Within RPBE//r2SCAN+rVV10, the reaction 1/2 H2(g) → H(surface) on initially bare NiSi(010) surface (Pnma, shortest axis b) at an adsorbed H coverage of 28.3 nm⁻² (simulation cell with a 1.13 nm² cross-section parallel to the surface) (remark: not checked against measurements; a rebuilt layer, which a real surface needn't reach; the starting surface has a lower form) is found to have a mean ΔE_rxn from zero up to this coverage of 0.04 eV and a mean differential reaction energy over the coverage step from 21.3 per nm² to this coverage of 0.23 eV.
the elementary step SiC* -> C* + Si* on the Ru(10-15) surface was studied in RPBE//rev-vdW-DF2, where its transition-state energy relative to the adsorbed reactant equals 0.16 eV.
the elementary step SiH2* + * → SiH* + H* on C54-TiSi2(111) with Si termination was studied in harmonic transition-state theory on optB88-vdW//rev-vdW-DF2 (remark: the same calculation in rev-vdW-DF2 missed its lab check on barriers; the surface itself rearranges), where its base-10 logarithm of the forward reaction rate constant in s⁻¹ at 200 °C equals 8.1, its base-10 logarithm of the forward reaction rate constant in s⁻¹ at 300 °C equals 8.9, its base-10 logarithm of the forward reaction rate constant in s⁻¹ at 400 °C equals 9.4 and its log10 of the backward rate constant in site⁻¹ s⁻¹ at 300 °C and unit coverages equals 9.3.
Within r²SCAN, substitutional H (H_Al) in the off-centre configuration in Al3Nb [#139] (Al 4d site, D0_22 structure) is found to have a point-defect relaxation volume from a 256-site supercell calculation of -1.6 Å3, a d_min(defect–Nb) of 1.84 Å, an off-center displacement of the H defect atom of 1.25 Å and a net atomic charge of the H defect atom from Bader analysis of -0.74 e.
Within PBE0-D3(BJ), the gas-phase reaction ZrCp2Me2 + H2O → ZrCpMe2(OH) + CpH (remark: not checked against measurements) is found to have a reaction enthalpy at 298 K of 41.1 kJ mol⁻¹ and an entropy of reaction, ΔS_rxn (T = 298 K, P = 1 bar) of 55 J/(mol K).
As on Si's site next to interstitial N in 4H-SiC [P63mc] (4H polytype, charge +1, spin 1/2, on the quasi-cubic site of Si, about C1 symmetry, nucleus: As with 4 C at 1.84 to 1.92 Å, part of the defect, 1.84 Å from the atom with the most spin) was studied in DD-PBE0 on HSE06 geometries, where its C_Q(⁷⁵As) equals -39.1 MHz and its site spin magnetisation (Voronoi-cell integration) equals 0.001 electrons.
Within transition-state theory on rev-vdW-DF2//r2SCAN+rVV10, the reaction SiHCl3(g) → SiHCl2* + Cl* (dissociative adsorption) at two bonded surface atoms (bare Si and bare Si) on otherwise hydrogen-covered silicon (110) surface (cell cross-section 1.25 nm² parallel to the surface) (remark: r2SCAN+rVV10 missed its lab check on barriers) is found to have a base-10 logarithm of the per-site rate (s⁻¹, per free site) of barrier crossing from the gas at 1 Torr and 400 °C of 1.6, a base-10 logarithm of the per-site rate (s⁻¹, per free site) of barrier crossing from the gas at 1 Torr and 600 °C of 1.5, a base-10 logarithm of the per-site rate (s⁻¹, per free site) of barrier crossing from the gas at 1 Torr and 800 °C of 1.5, a base-10 logarithm of the per-site rate (s⁻¹, per free site) of barrier crossing from the gas at 1 Torr and 1000 °C of 1.5, a log10[k(400 °C)/s⁻¹], starting from the adsorbed state of 10.2 and a log10[k(600 °C)/s⁻¹], starting from the adsorbed state of 10.6.
orthorhombic Cu2GeSe3 (r²SCAN geometry, a < c < b setting) was studied in r2SCAN with spin–orbit coupling (remark: it has a gap, or nearly one, in some functional, so may be no metal), where its ballistic conductance per unit area across the (111) plane equals 0.0730 ×10¹⁵ S/m².
Within DD-PBE0 on HSE06 geometries, substitutional Cu on the Ti site in rutile TiO2 (charge -1, spin 1, about D2h symmetry, nucleus: Cu with 6 O at 1.99 Å, part of the defect and with the most spin) (remark: transition-metal guests' couplings missed their lab check; much of the isotropic part may be the PAW potential's error; the orbital term is left out, and may be large) is found to have a Fermi contact contribution to the ⁶³Cu hyperfine coupling of -232 MHz.
Within LAK on r2SCAN geometries, an O atom (bonded to 4 In; 3.42 Å from the defect) at an O vacancy (charge +2; the missing O was bonded to 3 In; nearest metals In at 2.2 Å, In at 2.2 Å, In at 2.8 Å, In at 3.3 Å and In at 3.6 Å) in amorphous In-Zn-O with In:Zn = 2:1 (remark: such values missed their lab check; a learned potential made the glass; includes a lasting rearrangement of the glass) is found to have a ¹⁷O QCC (C_Q) of -1.81 MHz.
Within PW6B95-D3(BJ)//ωB97X-D3(BJ), the gas-phase reaction Hf(MeCp)2(CH3)2 + Si(OH)(NH2)3 → Hf(OSi(NH2)3)(MeCp)(CH3)2 + MeCpH (second reactant: a molecular model of a silanol on nitride; surface modeled: silicon nitride; MeCpH: 1-methylcyclopentadiene) (remark: not checked against measurements; part of the path wasn't followed, so the barrier may be higher) is found to have an enthalpy of activation at 298 K (singlet pathway, from separated reactants) of 65.0 kJ mol⁻¹.
The Ti interstitial in monoclinic HfO2 (charge -1, spin 1/2, about C1 symmetry, nucleus: O with 4 Hf at 2.12 to 2.24 Å, 4.53 Å from the atom with the most spin) was studied in PBEsol on HSE06 geometries (remark: the sign means little, as η is near 1), where its C_Q(¹⁷O) equals -0.52 MHz.
oxygen vacancy near the a-Al2O3/a-InGaZnO4 interface (site in the amorphous Al2O3 film, 3.2 Å off interface 1, CN = 4 (Al)) was studied in HSE (remark: one site in one model; one charge is only metastable; the defect moves or rebonds away from this site; a lower structure may be missing; this method missed its lab check), where its trap energy E_T − E_V for the +2/0 transition, with respect to the a-Al2O3 valence band equals 3.58 eV and its trap depth below the conduction band of amorphous Al2O3, +2/0 transition equals 1.86 eV.
The reaction Zn(SCH3)* + F* + CH3SH(g) → Zn(SCH3)2* + HF(g) at a top Zn atom (originally bonded to 4 F and 1 O) on fluorinated wurtzite ZnO(10-10), with 11.9 F per nm² (1.34 nm² cell) was studied in RPBE//r2SCAN+rVV10 (remark: not checked against measurements; the surface is metastable, as it has a lower form), where its ΔE_uptake of the ligand equals 0.11 eV.
Substitutional Al on the In site in c-In2O3 (charge +1, spin 1/2, on the In site with 6 O at a mean 2.19 Å, about C2 symmetry, nucleus: In with 6 O at 2.12 to 2.34 Å, 2.34 Å from the atom with the most spin, mean of 2 alike) was studied in DD-PBE0 on HSE06 geometries (remark: the isotropic part lacks core polarization), where its Fermi contact hyperfine parameter a of ¹¹⁵In equals -34.9 MHz and its anisotropic ¹¹⁵In hyperfine interaction constant b (A∥ = a + 2b) equals -1.45 MHz.
Within ωB97M-V/SMD//B3LYP-D4 with no outer waters, the monocation [Cu(NO2)(H2O)5]⁺ in water solution (octahedral, doublet, ligand bound by 1 N; ligand, in any protonation state: nitrite) is found to have an intrinsic atomic orbital (IAO) charge of the Cu atom of 1.38 e, an IAO charge on the NO2 ligand of -0.70 e, a mean net charge per inner-sphere water molecule in the intrinsic atomic orbital basis of 0.06 e, a maximum hydrogen IAO charge of 0.440 e and an atomic spin population of copper of 0.74.